Computed values

Compound & Method & Remark & Activation energy Q for diffusion parallel to [1$\bar{2}$10], incl. any defect formation [eV] & Activation energy Q for diffusion parallel to [10$\bar{1}$$\bar{2}$], incl. any defect formation [eV] & Activation energy in the easiest direction minus the bulk value [eV] & Activation enthalpy of s·δ·D$_{gb}$ relative to volume diffusion, lowest-energy direction [eV] \\
\hline
Zr diffusion along the (10-11)[1-210] symmetric tilt grain boundary in hcp Ru & r²SCAN & this method missed its lab check & 3.71 & 4.58 & -1.04 & -1.63 \\